First-principles data

At the r2SCAN level, Mn3SiC [Cmcm] shows a calculated bandgap of 0.00 eV.
At the HSE06 level, NaLi₅F₆ [No. 12] shows a calculated bandgap of 10.75 eV.
According to r2SCAN+rVV10, ZrAtBr₂ [No. 40] has a calculated bandgap of 0.00 eV.
At the HSE06 level, Cs2LiYbAt6 [Fm-3m] shows a calculated bandgap of 0.47 eV.
According to HSE06, Sr₂La₂Cr₃MoO₁₂ [No. 12] has a calculated bandgap of 1.43 eV.
At the HSE06 level, RbHoSe2 [R-3m] (remark: 4f levels left out) shows a calculated bandgap of 2.72 eV.
According to HSE06, C6O3N6 [P63/m] has a calculated bandgap of 3.55 eV.
According to HSE06, InGeSe3 [P-31m] has a calculated bandgap of 1.40 eV.